## copper(II) metasilicate (CuSiO$_3$) [No. 51], Se-for-O substitution (2-fold site), 1/18 substitution
r2SCAN+D3(BJ) results
remark: not the ground state
ΔE$_{sub}$: 4.25 eV

## delafossite CuScO$_2$ [No. 166], (11$\bar{2}$0)-oriented surface, slab thickness = 8.0 Å
vdW-DF3-opt2 results
electron affinity (EA): 2.39 eV

## Zr2InN [Cmcm], (001) surface, 4.6 Å film
hybrid DFT (HSE06) results
E$_{vac}$ − E$_F$: 3.42 eV

## BiY$_2$O$_2$ [No. 139], Re-for-Y substitution, 1/10 substitution
r2SCAN+D3(BJ)-ATM results
ΔE$_{sub}$: 8.83 eV